Computed values

The (11-20) surface plane of Sn2GeSeTe2 in #156 (t_film = 8.5 Å) was studied in HSE06@PBE, where its electron affinity equals 3.84 eV.

A substitutional C impurity at the N site (C_N) in GaAlNAs in #156 (with 25% carbon) was studied in GGA-PBEsol, where its unit-cell parameter a equals 3.505 Å, its unit cell dimension c equals 6.135 Å, its average bond length at the dopant site (4 nearest neighbors) equals 2.019 Å and its volume change per atom equals -0.941 %.

A (110) film of GaN (about 11 Å thick, with Al for the outermost Ga) was studied in PBE+D4, where its electron affinity equals 3.76 eV.

The (110) surface plane of Hf3C2N in #139 (t_film = 6.9 Å) was studied in r2SCAN meta-GGA, where its electron work function equals 3.08 eV.

AlTaO4 in #13 was studied in GGA-PBEsol, where its calculated E_g^dir equals 3.853 eV.

The (001) surface plane of orthorhombic PdGe (t_film = 12.4 Å) was studied in GGA-PBE, where its D(E) averaged from about 0.2 eV below to about 0.2 eV above E_F equals 0.426 states/eV per atom.

A substitutional Ru impurity at the Al site (Ru_Al) in B2 CoAl (1 out of 16) was studied in GGA-PBEsol, where its D(E) averaged from about 0.4 eV below to about 0.4 eV above E_F equals 0.575 states/eV per atom, its near-E_F spin polarization equals 12.86 %, its net spin magnetisation per cell equals 6.066 μ_B and its maximum local spin moment equals 1.407 μ_B.

The neutral N vacancy (V_N) in beta-ZrNI (supercell size: 24 atoms) was studied in HSE06 hybrid DFT, where its calculated largest E_g near the Fermi energy equals 1.150 eV and its calculated energy gap between occupied and unoccupied states equals 0.000 eV.

The neutral In vacancy (V_In) in ScInN2 in #166 (supercell size: 28 atoms) was studied in mBJ, where its calculated largest E_g near the Fermi energy equals 2.129 eV and its calculated energy gap between occupied and unoccupied states equals 0.000 eV.

Within r2SCAN meta-GGA, the (11-20) surface plane of LiVO2 in #166 (t_film = 6.9 Å) (remark: doubtful: it includes the strain energy of another functional's geometry) is found to have a specific surface energy of 1.60 J/m^2.

Within GGA-PBEsol, SnPb3CGe3 in #38 is found to have a D(E) averaged from about 0.4 eV below to about 0.4 eV above E_F of 0.287 states/eV per atom.

The (11-20) surface plane of CdHgSe2 in #156 (t_film = 6.6 Å) was studied in PBE+D3(BJ), where its valence band maximum below the vacuum level equals 5.71 eV.